With r2SCAN meta-GGA, we obtain for ordered MgS0.25Te0.75 (Cm, monoclinic) (remark: doubtful: two programs disagree under PBEsol) an average volume per atom of 30.6 A^3/atom.
Calculations on CdN6 (C2, monoclinic) (uniaxial strain ε = -1.2% along [100]) with HSE06 hybrid DFT yield a calculated bandgap of 3.48 eV.